According to DFT (PBEsol), Mg<sub>3</sub>S<sub>2</sub>Se (space group P6<sub>3</sub>mc) has a formation energy of -1.35 eV per atom. At the DFT (PBEsol) level, ScTaCo (space group P4/nbm) shows a formation energy of -0.20 eV per atom. According to DFT (PBEsol), Ba<sub>2</sub>AlSbO<sub>6</sub> (space group Fm-3m) (remark: doubtful) has a hole mass (harmonic mean over directions) of 0.931 m_e. At the r2SCAN+D3(BJ) level, W<sub>2</sub>V<sub>2</sub>S<sub>5</sub>Te<sub>3</sub> (space group Pm) ((100) in-plane biaxial strain of -1.5%) shows a density of states within about 0.4 eV of the Fermi level of 0.505 states/eV per atom, an energy relative to the unstrained cell of 3.294 meV/atom and a mean in-plane stress, positive in tension of -1.642 GPa. According to DFT (r2SCAN), PtSn4-type IrSn<sub>4</sub> ((010) in-plane biaxial strain of -1.2%) has an energy relative to the unstrained cell of 3.399 meV/atom and a mean in-plane stress, positive in tension of -1.979 GPa. At the DFT (PBEsol) level, Y2CoPd3 (space group R-3m) shows a net magnetic moment of 0.13 μB per atom. According to PET-OMat-S (machine-learned potential), USn (space group P4/mmm) (remark: doubtful: it relaxed to a cell whose proportions differ from the given one's by over 8%) has a lowest optical phonon at the zone centre (negative if imaginary) of 88.70 cm⁻¹. At the TM level, MgO<sub>2</sub> (space group Pa-3) (remark: doubtful) shows a hole mass (harmonic mean over directions) of 3.789 m_e. According to MACE-MPA-0 (machine-learned potential), LaAgS (space group P4/nmm) has an elastic constant C11 of 48.67 GPa, an elastic constant C12 of 35.23 GPa, an elastic constant C13 of 31.98 GPa, an elastic constant C33 of 77.55 GPa and an elastic constant C44 of -106.3 GPa. According to hybrid DFT (HSE06), Ruddlesden–Popper Li<sub>2</sub>SrNb<sub>2</sub>O<sub>7</sub> (space group I4/mmm) (under biaxial strain of +1% in the (001) plane, other dimensions fixed) has a theoretical band gap of 2.98 eV. According to DFT (PBEsol), La<sub>2</sub>ZrO<sub>2</sub> (space group I4/mmm) has a density of states within about 0.2 eV of the Fermi level of 1.567 states/eV per atom, a shear modulus (Hill average) of 22.50 GPa, a Young's modulus (Hill average) of 57.50 GPa, an elastic constant C11 of 82.39 GPa, an elastic constant C12 of 37.43 GPa and an elastic constant C13 of 26.19 GPa. At the HSE06+D3(BJ) level, GaSH (space group P1) shows a theoretical smallest direct gap of 3.542 eV.